Compound; Theory; Breaking Br-Si bond distance at the TS [Å]; Magnitude of the imaginary frequency at the transition state in the rigid-slab approximation [cm-1]; net atomic Bader charges summed over the adsorbate in the transition state [e]; ZPE correction to the forward barrier [eV]
SiHBr2* → SiHBr* + Br* on Si-terminated HfSi(210) (b < c < a); rev-vdW-DF2; 2.87; 123; -0.86; -0.02